Simulation summary

formula  symmetry  case  functional  result
Ba6La2Al4O15  Cc  -  r²SCAN  ε∞ (r2SCAN) 3.75
InAlP2  P-4m2  Ni on Al's site  the study of a defect in HSE06 (in r2SCAN's lattice)  HSE06 acceptor ionisation energy of the defect, measured from the top of the valence band 0.38 eV; HSE06 ionization energy of the deepest defect level, measured from the nearer band edge 0.39 eV